Computed values

Calculations on potassium terbium dysprosium oxide (K3TbDy2O6) [C2/m] with DFT-r2SCAN yield a dNN(Dy–O) of 2.30 Å, a dNN(Tb–O) of 2.32 Å and a dNN(K–O) of 2.78 Å.

Calculations on RbCaBiCl6 [P-31c] with r2SCAN+rVV10 yield a dNN(Bi–Cl) of 2.72 Å, a dNN(Ca–Cl) of 2.73 Å and a dNN(Rb–Cl) of 3.24 Å.